First-principles data

Formula  Symmetry  Case  Method  Remark  Result
Zr4ZnIn  C2/m  (110) surface, 14.5 Å film  r2SCAN+SOC  -  WF 3.7 eV
Rh4Sn3As (rhodium tin arsenide)  Pm  Ni_{Rh} center (next to 1 As, 2 Rh and 5 Sn), 1 in 16  PET-OMat-S (machine-learned potential)  -  substitution energy E_sub 0.5 eV
Pt-Au compound PtAu2  P-3m1  (0001) surface plane, 14.1 Å film  PBEsol  doubtful  WF 5.5 eV
copper germanium sulphide  Imm2  Mn_{Ge} center, 1 in 5  r2SCAN+rVV10  doubtful: it includes the strain energy of another functional's geometry  substitution energy E_sub -1.3 eV